DFT results

Q: What does r2SCAN with HSE06 band edges give for Si replacing Ga (SiGa) in ordered In$_{0.125}$Ga$_{0.875}$As in F$\bar{4}$3m, cubic (24g site at (0.0, 0.25, 0.25), under growth conditions most favorable to the defect) (remark: further charges may be stable)?
A: The formation energy with the Fermi level at midgap is 0.25 eV.

Task: estimate the r2SCAN result for Mo$_{3}$Ba$_{4}$O$_{10}$ (103) in I4/mmm, tetragonal (O termination above MoO and Ba and, on the other side, O termination above O, MoO and Ba).
Answer: avg. surface energy γ$_{s}$ 1.36 J/m2 and directionally averaged mean tensile surface stress f 0.6 N/m

Q: What does r2SCAN give for interstitial S diffusion in zinc-blende GaAs in F$\bar{4}$3m, cubic (neutral)?
A: The migration barrier for 3D diffusion is 0.79 eV.

Task: estimate the r2SCAN+rVV10 result for AgCs$_{2}$SbCl$_{6}$ double perovskite (110) (a half-occupied layer of Cl termination above Cs$_{2}$AgSbCl$_{2}$, from the bulk band edges).
Answer: electron affinity (EA) 3.78 eV

Task: estimate the r2SCAN result for SnRhCrO$_{6}$ (001) in P4$_{2}$nm, tetragonal (SnO$_{2}$ termination above RhO$_{2}$ and, on the other side, CrO$_{2}$ termination above RhO$_{2}$).
Answer: avg. surface energy γ$_{s}$ 1.95 J/m2 and directionally averaged mean tensile surface stress f 1.9 N/m

Task: estimate the HSE06 result for VKOBr$_{4}$ in C2, monoclinic.
Answer: computed monolayer band gap 1.84 eV

Task: estimate the DD-RSH-CAM result for the O vacancy (VO) in PbB$_{4}$O$_{7}$ in Pmn2$_{1}$, orthorhombic (2a position with (x, y, z) = (0, 0.76, 0.39)) (remark: further charges may be stable).
Answer: (2+/0) level relative to the valence band maximum 4.76 eV and (2+/0) level's depth below the conduction band minimum 2.12 eV

Q: What does HSE06 give for Ce replacing Sc (CeSc) in ReO3-type ScF$_{3}$?
A: The (1+/0) level relative to the valence band maximum is 4.52 eV and the (1+/0) level's depth below the conduction band minimum is 4.28 eV.